{"compound": "KCu2P2S6", "space_group": "C2/m", "method": "r2SCAN+rVV10", "nearest neighbours (P–S) [Å]": 2.01, "nearest neighbours (Cu–S) [Å]": 2.29, "nearest neighbours (K–S) [Å]": 3.17}
{"compound": "Ba4TeI4", "space_group": "C2/m", "method": "r2SCAN+rVV10", "resistivity times mean free path along worst axis [×10⁻¹⁶ Ω m²]": 93.1}
{"compound": "YRuPdGe2", "space_group": "I-4m2", "method": "r²SCAN", "field gradient Vzz (Pd) [×10²¹ V/m²]": 1.24, "field gradient's asymmetry (Pd)": 0.00, "quadrupole coupling size (Pd) [MHz]": 19.8, "highest NQR line (Pd) [MHz]": 5.93, "field gradient Vzz (Ge) [×10²¹ V/m²]": -5.19, "field gradient's asymmetry (Ge)": 0.44}
{"compound": "Na2Li2NiTeO6", "space_group": "C2", "method": "r2SCAN+U", "field gradient Vzz (Ni) [×10²¹ V/m²]": 3.09, "field gradient's asymmetry (Ni)": 0.15, "quadrupole coupling size (Ni) [MHz]": 12.1, "highest NQR line (Ni) [MHz]": 6.08, "field gradient Vzz (Te) [×10²¹ V/m²]": 0.93, "field gradient's asymmetry (Te)": 0.87}
{"compound": "La8Sb3AsTe4", "space_group": "R-3m", "method": "r2SCAN+rVV10", "width of hyperbolic range [eV]": 0.00, "mean interband ε2 from 800 to 2500 nm": 1.7}
{"compound": "Na4Sc3AsS8", "space_group": "R-3m", "method": "HSE", "calculated band gap with spin-orbit coupling [eV]": 2.66}
{"compound": "Ta4Ir5Al", "space_group": "Pmmm", "system": "193Ir Mössbauer spectrum", "method": "r²SCAN", "mean isomer shift against Ir metal [mm/s]": 0.75}
{"compound": "C6H11NO2", "space_group": "P2_1/c", "method": "r2SCAN+rVV10", "mean Bader charge (C) [e]": 0.40, "mean Bader charge (H) [e]": 0.13, "mean Bader charge (O) [e]": -1.24, "mean Bader charge (N) [e]": -1.32}
{"compound": "Rb3TeF8", "space_group": "I-42m", "method": "HSE", "calculated band gap [eV]": 1.40}
{"compound": "Ba2Pd6Bi", "space_group": "C2/m", "method": "r²SCAN", "quadrupole coupling size (Bi) [MHz]": 40.3, "highest NQR line (Bi) [MHz]": 6.51}
{"compound": "Ca2CdUS6", "space_group": "R3", "method": "r2SCAN+rVV10", "band centre from the valence band top (filled shells, S 3p) [eV]": -1.45}
{"compound": "LaAg4Zn2", "space_group": "I4/mmm", "method": "r²SCAN", "field gradient Vzz (Zn) [×10²¹ V/m²]": 0.62, "field gradient's asymmetry (Zn)": 0.00, "quadrupole coupling size (Zn) [MHz]": 1.83, "highest NQR line (Zn) [MHz]": 0.548}
{"compound": "La2O2(O2)", "space_group": "C2/m", "method": "r²SCAN", "hole mass (at 36° from a) [m_e]": 2.5, "hole mass (along b) [m_e]": 2.6, "hole mass (at 36° from the normal to the ab plane) [m_e]": 9.7}
{"compound": "TiNbSn2Sb2", "space_group": "P4mm", "method": "r²SCAN", "mean Bader charge (Ti) [e]": 1.25, "mean Bader charge (Nb) [e]": 0.89, "mean Bader charge (Sn) [e]": -0.37, "mean Bader charge (Sb) [e]": -0.70}
{"compound": "Cr7TiO12", "space_group": "P1", "method": "r2SCAN+U", "electron density of states mass [m_e]": 3.3, "effective density of conduction states at 300 K [per cm³]": 1.5e+20, "distance to the next conduction band of its spin [eV]": 0.10, "distance to the conduction bottom of the other spin [eV]": 0.13, "hole mass [m_e]": 9.8, "hole density of states mass [m_e]": 12}
{"compound": "C28H24N2S2", "space_group": "P-1", "method": "r2SCAN+rVV10", "electrons per atom (filled shells, S 3p)": 3.9, "band centre from the valence band top (filled shells, S 3p) [eV]": -2.90}
{"compound": "Ca4Au5Zn2", "space_group": "P2/m", "method": "r²SCAN", "electrons per atom (filled shells, Au 5d)": 9.8, "band centre from the Fermi level (filled shells, Au 5d) [eV]": -4.79, "electrons per atom (filled shells, Zn 3d)": 10, "band centre from the Fermi level (filled shells, Zn 3d) [eV]": -7.70}
{"compound": "HfTeS4", "space_group": "C2/m", "method": "r2SCAN+rVV10", "elastic constant (C11) [GPa]": 38.7, "elastic constant (C12) [GPa]": 9.9, "elastic constant (C13) [GPa]": 31.4, "elastic constant (C22) [GPa]": 131, "elastic constant (C23) [GPa]": 27.0, "elastic constant (C33) [GPa]": 89.3}
{"compound": "Fe4OF7", "space_group": "P21", "method": "r2SCAN+U", "electron density of states mass [m_e]": 39, "effective density of conduction states at 300 K [per cm³]": 6e+21, "distance to the next conduction band of its spin [eV]": 0.00, "hole density of states mass [m_e]": 32, "effective density of valence states at 300 K [per cm³]": 4.5e+21, "distance to the next valence band of its spin [eV]": 0.00}
{"compound": "Cs2EuF6", "space_group": "P-3m1", "method": "r²SCAN", "electron density of states mass [m_e]": 8.9, "effective density of conduction states at 300 K [per cm³]": 6.7e+20, "distance to the next conduction band of its spin [eV]": 0.10, "distance to the conduction bottom of the other spin [eV]": 3.67, "hole mass [m_e]": 19, "hole density of states mass [m_e]": 13}
{"compound": "Rb2NaLiTe2", "space_group": "Ibam", "method": "r2SCAN+rVV10", "mean electron effective mass [m_e]": 0.26}
{"compound": "Ti4Ni3Pd", "space_group": "R-3m", "method": "r²SCAN", "net magnetic moment [μB/atom]": 0.30}
{"compound": "Y4Ir4Ga", "space_group": "C2/m", "method": "r²SCAN", "volume [Å³/atom]": 20.9}
{"compound": "Cu2Zn7", "space_group": "P-31m", "method": "r²SCAN", "shear modulus [GPa]": 30.4, "Young's modulus [GPa]": 83.4, "Poisson ratio": 0.37, "density [g/cm³]": 8.13, "hydrostatic bulk modulus [GPa]": 108, "universal anisotropy index": 0.80}